{"formula": "Ba3MgSb2O9", "sg": "P63/mmc", "case": "W on Sb's site", "xc": "r²SCAN with HSE06 band edges", "number of unpaired electrons (q = +1)": 0.00, "number of unpaired electrons (q = 0)": 1, "number of unpaired electrons (q = -1)": 0.00}
{"formula": "D022 titanium trialuminide", "case": "dilute-limit Sn incorporation", "xc": "r2SCAN", "remark": "it replaces Al", "enthalpy of solution at saturation [eV]": 0.19, "volume change of the host lattice [Å³ per solute atom]": 6.5}
{"formula": "vanadia (V2O5)", "sg": "Pnma", "case": "H interstitial defect", "xc": "r²SCAN+rVV10 with HSE06 band edges", "ZPL (h⁺ capture at q = 0) [eV]": 2.70, "relaxation energy for hole capture in charge state 0 [eV]": 0.35, "mean phonon energy E_ph for capture of a hole by the 0 charge state [meV]": 96, "lower-bound estimate of the Huang–Rhys parameter S for hole trapping in charge state 0": 3.6, "classical barrier for nonradiative hole capture in charge state 0 [eV]": 3.93, "PL peak position for radiative hole capture by the 0 charge state [eV]": 2.35}
{"formula": "zircon-type thulium orthovanadate", "case": "(110) slab, terminated by 2 O, with TmV beneath", "xc": "r2SCAN", "out-of-plane displacement of outer oxygen atoms (positive away from the slab centre) [Å]": 0.04}